Simulation summary

compound; symmetry; case; functional; remark; result
Al-doped antipolar orthorhombic Pbca ZrO2 with 6.25% Al on the cation sites and 1.56% charge-compensating O vacancies on the O sites; -; lattice-matched to the polar phase's (001) plane under +3% biaxial strain, own minimum-energy orientation, cation disorder from a single Zr30Al2O63 SQS; r2SCAN+rVV10; -; "effective coordination number (ECN) of Al 4.7; mean bond length at Al sites 1.919 Å; effective coordination number (ECN) of Zr 6.6; mean bond length at Zr sites 2.163 Å; effective coordination number (ECN) of O 3.3; mean bond length at O sites 2.142 Å"
CHCHCHCHCH* → CHCHCCHCH* + H* on the Si-terminated NiSi2(111) surface; -; -; optB88-vdW//rev-vdW-DF2; not checked against measurements; reaction energy at infinite separation of the adsorbed species -0.13 eV
amorphous InGaZnO_x (In/Ga/Zn molar ratio 1/2/1); -; "O atom (bonded to 1 Ga and 2 Zn; 2.43 Å from the defect) at an O vacancy holding one H (charge -1; as H on metal; the missing O was bonded to 1 In, 2 Ga and 1 Zn; nearest metals Ga at 1.6 Å, In at 1.8 Å, Ga at 2.1 Å, Zn at 2.6 Å and Zn at 3.6 Å)"; LAK on r2SCAN geometries; "such values missed their lab check; a learned potential made the glass; metals trap two of the electrons, and in HSE06 such forms are almost never as stable as charge +1"; C_Q(¹⁷O) 4.04 MHz
second transition state in the aqueous cleavage of the P-O bond of PO(OH)2-OPO(OH)2 (a cluster model of phosphosilicate glass) by HF2⁻; -; "3 further explicit waters, etchant at 1 mol/L, associative path; at this point: H transfer"; B3LYP-D4/C-PCM; -; "phosphorus–oxygen separation along the bond to the leaving group 1.753 Å; abs(ν_imag) 674 cm^-1"
contact between two (111) faces of Al3Sc in the L12 structure with 8.1 boron atoms per square nanometer in between; -; stack given from the bottom upwards, close-packed rows parallel, two leads in alignment; r2SCAN + Landauer transport; "this method missed its lab check on sharp joins of pure metals; an idealized interface; a lower structure may exist"; "areal resistance 1.72 fΩ m²; mean probability of electron backscattering at the interface 48.1 %; Landauer conductance per unit area 0.2799 ×10¹⁵ S/m²"
α-cristobalite SiO2(101) with 4.9 Q³ silanols/nm²; -; adsorbed product of the step O-Hf(C5H5)(NMe2)2* + H2O → O-Hf(NMe2)2(OH)* + CpH (earlier: HfCp(NMe2)3 binds at O-H and loses NMe2 as HNMe2), surface coverage 0.61 nm⁻²; r2SCAN on r2SCAN+rVV10 geometries; the product may have lower forms; vacuum-level shift upon adsorption (vs. the adsorbate-free surface) -0.62 eV
complex of RhH(CH2CHCH2)2 with SiHCl2CH2CHCH2 formed when Rh(CH2CHCH2)3 and SiH2Cl2 exchange ligands in the gas phase; -; spin-zero state; ωB97M-V//ωB97X-D3(BJ); not checked against measurements; ΔH(298 K) relative to separated reactants -64.2 kJ/mol
amorphous In-Ga-Zn oxide (In:Ga:Zn = 4:2:3); -; "O atom (bonded to 3 In; 3.91 Å from the defect) at an O vacancy holding two H (charge +2; as one H on metal and a hydroxyl; the missing O was bonded to 3 In; nearest metals In at 2.0 Å, In at 2.2 Å, In at 2.2 Å, Ga at 3.0 Å and Zn at 3.1 Å)"; r²SCAN; "such values missed their lab check; a learned potential made the glass"; "C_Q(¹⁷O) 6.27 MHz; electric field gradient asymmetry parameter 0.31"
Al at the symmetric [1-100] tilt grain boundary with (11-23) boundary plane in hcp Ru; -; substitutional at the most compressed Ru site, one solute per 0.83 nm²; r²SCAN; this method missed its lab check; E_seg relative to a substitutional site in bulk Ru (negative if bound) -0.19 eV
molybdenum (Mo); Im-3m, No. 229; uniaxial strain ⊥ (111), zero transverse strain; r²SCAN; past the first instability in r2SCAN; "length of the most stretched Mo–Mo bond at 33% tensile strain 3.630 Å; length of the most stretched Mo–Mo bond at 36% tensile strain 3.712 Å; length of the most stretched Mo–Mo bond at 39% tensile strain 3.794 Å; length of the most stretched Mo–Mo bond at 42% tensile strain 3.875 Å; length of the most stretched Mo–Mo bond at 45% tensile strain 3.957 Å; length of the most stretched Mo–Mo bond at 48% tensile strain 4.039 Å"
reactant complex (RC) for the ligand-exchange reaction ScBr3 + Al(CH3)3 → Sc(CH3)Br2 + Al(CH3)2Br in the gas phase; -; spin-zero state; ωB97X-D3(BJ); -; "Sc–Br separation for the bond that undergoes scission in the reaction 2.43 Å; Sc-Br Mayer bond order (bond broken by the reaction) 1.07; Al–C separation for the bond that undergoes scission in the reaction 1.99 Å; Al-C Mayer bond order (bond broken by the reaction) 0.90; d(Sc–C) for the bond formed by the reaction 2.42 Å; Mayer bond order for the scandium–carbon bond established in the course of the reaction 0.49"
gaseous RuOI; -; name: iodooxoruthenium; ωB97M-V//ωB97X-D3(BJ); "a ground state's spin is unsure; spin-contaminated; lacks the spin-orbit correction"; "I(5p) character of the hole left by vertical ionisation 74 %; Ru(4d) character of the hole left by vertical ionisation 20 %; O(2p) character of the hole left by vertical ionisation 6 %; r_rms of the orbital vacated on vertical ionisation 1.8 Å"